Simulation summary

* wurtzite InSb (No. 186), +1.6% biaxial strain in the (0001) plane, other dimensions held: MACE-MPA-0+D3(BJ) (machine-learned potential) lowest zone-centre optic mode frequency (negative when imaginary) 34.93 cm⁻¹
* AsCCsLu$_{2}$ (No. 99): HSE06@PBE computed band gap 1.35 eV